First-principles data

bare β-Si3N4(0001), surface N atom (bonded to 2 Si, and to C of the adsorbate; 0.4 Å below the adsorbate-free surface's top heavy atom) beside intact adsorbed acetylacetone (enol), coverage 0.67 per nm² / r2SCAN on r2SCAN+rVV10 geometries (remark: the surface is metastable, as it has a lower form; at best metastable, as a reacted form is lower) / Bader effective charge of nitrogen in the ground state -1.91 e / N Bader charge (core-hole state, incl. hole charge) -1.53 e
wurtzite aluminium nitride [P6_3mc, #186], yttrium atom occupying an aluminum lattice site (Y_Al), charge 0, atom: N with 4 Al at 1.92 to 1.95 Å and 1 Y at 2.92 Å, 2.9 Å from the defect / r2SCAN / ground-state partial charge on nitrogen from Bader analysis -2.40 e / defect-induced change in the Bader charge on nitrogen 0.00 e
GaN(0001), with H on three in four of the top Ga atoms, surface N atom (bonded to 4 Ga; 0.8 Å below the surface's top heavy atom; N-Ga 1.91 to 1.96 Å; one of 3 alike) / r2SCAN on r2SCAN+rVV10 geometries (remark: the slab has an unscreened polarization field) / Bader effective charge of nitrogen in the ground state -1.61 e / N Bader charge (core-hole state, incl. hole charge) -1.35 e
hydroxylated (-111) face of monoclinic-phase HfO2 bearing 2.3 terminal and 2.3 bridging OH groups per square nanometer, N atom (in C10H24MoN3; bonded to 2 C and Mo, and to Hf of the surface) of the adsorbed product of the step O-H* + Mo(NtBu)2(NMe2)2 → O-Mo(NtBu)2(NMe2)* + HNMe2, at a coverage of 0.76/nm² / r2SCAN on r2SCAN+rVV10 geometries (remark: the product may have lower forms) / Bader effective charge of nitrogen in the ground state -1.25 e / N Bader charge (core-hole state, incl. hole charge) -1.19 e / Bader electrons gained by the adsorbate upon core-hole creation (overestimates the charge transfer) 0.24
amorphous SiO2 bearing 4.1 OH groups per square nanometer, N atom (in a molecule with no bond to the surface; bonded to H and 2 Si; accepting an H bond from O, donating an H bond to O) of intact adsorbed SiMe3(NHSiMe3), at a coverage of 0.69/nm² / r2SCAN on r2SCAN+rVV10 geometries (remark: one small patch, and a learned potential made the glass; the surface is metastable, as it has a lower form) / Bader effective charge of nitrogen in the ground state -1.95 e / N Bader charge (core-hole state, incl. hole charge) -1.54 e / Bader electrons gained by the adsorbate upon core-hole creation (overestimates the charge transfer) 0.10
clean Ru(0001) surface, N atom (bonded to 2 C and Zr) of intact adsorbed Zr(NMe2)4, at a coverage of 0.99/nm² / r2SCAN on r2SCAN+rVV10 geometries / Bader effective charge of nitrogen in the ground state -1.30 e